DFT results

Crystal, Symmetry, System, Theory, Work function φ [eV], experimental value
MgHfCo4, F-43m, (100) surface, r²SCAN, 3.99, -
Ti2NbPd, P4/mmm, (102) surface, r²SCAN, 4.23, -
DyRhSi, Pnma, (201) surface, r²SCAN, 3.63, -
V5Ge, Cmmm, (131) surface, r²SCAN, 4.71, -
WIr2, Cmcm, (001) surface, r²SCAN, 5.13, -
Ti2Cr2C3, C2/m, (001) surface, r²SCAN, 4.28, -
Zr5Sn4, P6_3/mcm, (11-20) surface, r²SCAN, 3.98, -
C49 ZrSi2, -, (021) surface, GGA-PBEsol, 4.78, ZrSi2 (Cmcm): work function = 3.9 eV (approximate mid-value of reported values)
Tb2Ir2Si, C2/c, (11-1) surface, r²SCAN, 3.28, -
Ti4Ta2Nb5, P-1, (102) surface, r²SCAN, 4.44, -
Ta3Ru4Cu, Im-3m, (100) surface, r²SCAN, 3.41, -
Li4LaP2, R-3m, (10-11) surface, r²SCAN, 1.71, -
BaAl5, P6/mmm, (20-21) surface, GGA-PBEsol, 3.30, -
Ca3Al2Ge3, Pnma, (100) surface, r²SCAN, 3.09, -
Pd2Bi, I4/mmm, (213) surface, r²SCAN, 4.33, -
HfTa2Si6, C222, (201) surface, r²SCAN, 4.26, -